First-principles data

LDA+U gives Cu substituting for Zn (Cu_Zn) in tetragonal Mg3ZnO4 (#123) (1 in 4) a total spin moment per cell of 1 μB and a maximum spin magnetic moment on a single atom of 0.655 μB. PBEsol+D3(BJ) predicts that Se substituting for N in willemite-II Si3N4 (I-43d) (1 in 16) (remark: doubtful) has a total spin moment per cell of 0.125 μB and a maximum spin magnetic moment on a single atom of 0.006 μB.